UPdAs2 in P4/nmm by PBEsol+U+SOC → magnetization M 0.24 Bohr magnetons per atom
MnGeTe₃ in R3̄, ferromagnetic configuration by N12 → magnetization M 0.63 Bohr magnetons per atom
SnAlMn in P4/nmm, FM configuration by DFT-PBEsol → magnetization M 0.64 Bohr magnetons per atom
IrNO₂F₆ in Cmmm by rev-vdW-DF2 → magnetization M 0.20 Bohr magnetons per atom
PdIr₃Ce₂Si₄ in P4̄m2 by HSE12 → magnetization M 0.18 Bohr magnetons per atom
Co₃Al in Pm3̄m, under biaxial strain of +1.5% in the (001) plane by DFT-PBEsol → magnetization M 0.94 Bohr magnetons per atom
Ga₄Fe₂Sc in I4/mmm by DFT-PBEsol → magnetization M 0.49 Bohr magnetons per atom
wolframite-type MoMnO₄ in P2/c, cell parameters taken from MgMoO₄ by AM05 → magnetization M 0.83 Bohr magnetons per atom